DFT results

Crystal; System; Functional; Remark; Result
clean bixbyite In₂O₃(111) surface; "F atom (bonded to C; one of 6 alike) of intact adsorbed hexafluoroacetylacetone (enol), coverage 0.56 per nm²"; r2SCAN+rVV10; -; "bond distance R(F–C) 1.34 Å; height h above the top non-H atom of the adsorbate-free slab 2.7 Å"
4H-silicon carbide; fluorine–vacancy defect pair (Fᵢ–V_Si), 4H polytype, charge -1, Cs symmetry; r2SCAN; the ground state's spin is unsure; "bond length r(F–C) in the defect centre 1.442 Å; total spin magnetic moment 2 μB"
hydroxylated monoclinic ZrO2(-111), with 4.5 bridging OH per nm²; F atom (bonded to C, and to Zr of the surface) of intact adsorbed octafluorocyclobutane, coverage 0.75 per nm²; r2SCAN+rVV10; -; "bond distance R(F–C) 1.35 Å; bond length between adsorbate F and surface Zr 2.64 Å; height h above the top non-H atom of the adsorbate-free slab 1.0 Å"